First-principles data

Au₃Cu on top of cadmium sulfide (000-1) was studied in r²SCAN, where its specific interfacial energy equals 0.63 J/m2.
ZrNi₂Si₂ on top of 4H-SiC (000-1) was studied in r²SCAN, where its specific interfacial energy equals 1.44 J/m2.
Within r²SCAN, YIr₂ on top of aluminum nitride (0001) is found to have a specific interfacial energy of 1.67 J/m2.
Within r²SCAN, silver on top of SiGe (100) is found to have a specific interfacial energy of 0.82 J/m2.
Within r²SCAN, YAg on top of aluminum nitride (0001) is found to have a specific interfacial energy of 1.17 J/m2.
ScZn on top of SiGe (110) was studied in r²SCAN, where its specific interfacial energy equals -0.85 J/m2.
Pd₃P on top of germanium (100) was studied in r²SCAN, where its specific interfacial energy equals 0.42 J/m2.
Pd₅B₂ on top of AlGaN₂ (000-1) was studied in r²SCAN, where its specific interfacial energy equals 1.77 J/m2.
Within r²SCAN, niobium trialuminide on top of zinc telluride (110) is found to have a specific interfacial energy of 1.41 J/m2.
beryllium on top of diamond (111) was studied in r²SCAN, where its specific interfacial energy equals 3.15 J/m2.
Within r²SCAN, La₃S₄ on top of 3C-SiC (110) is found to have a specific interfacial energy of 2.45 J/m2.
Within r²SCAN, HfRh₃ on top of indium phosphide (100) is found to have a specific interfacial energy of -0.29 J/m2.
NbAu₂ on top of AlGaSb₂ (110) was studied in r²SCAN, where its specific interfacial energy equals 0.75 J/m2.
VSn2 on GaN(0001) was studied in r²SCAN, where its specific interfacial energy equals 0.68 J/m2.
hafnium monosilicide on top of zinc telluride (001) was studied in r²SCAN, where its specific interfacial energy equals 1.06 J/m2.
tungsten on top of aluminum arsenide (110) was studied in r²SCAN, where its specific interfacial energy equals 2.01 J/m2.
Ca₅Au₂ on top of zinc oxide (000-1) was studied in r²SCAN, where its specific interfacial energy equals -2.94 J/m2.
Ga on AlP(001) was studied in r²SCAN, where its specific interfacial energy equals 0.67 J/m2.
Within r²SCAN, PdSn on top of O-terminated diamond (100) is found to have a specific interfacial energy of -1.15 J/m2.
Within r²SCAN, dimolybdenum carbide on top of AlGaN₂ (0001) is found to have a specific interfacial energy of 0.91 J/m2.
Pd₂Ga on top of 4H-SiC (000-1) was studied in r²SCAN, where its specific interfacial energy equals 1.50 J/m2.
Within r²SCAN, PdSn on top of boron phosphide (001) is found to have a specific interfacial energy of 1.17 J/m2.
Within r²SCAN, trichromium silicide on top of In₂AsP (110) is found to have a specific interfacial energy of 1.97 J/m2.
ZrNi₂Si₂ on top of zinc oxide (0001) was studied in r²SCAN, where its specific interfacial energy equals -1.52 J/m2.